First-principles data

Crystal; Symmetry; System; Functional; Formation enthalpy [eV]
tetragonal Al₇Sr₂Si; P-4m2; neutral interstitial Sr (Srᵢ), 40-atom supercell, elemental reference states; PET-OMat-S (machine-learned potential); 3.37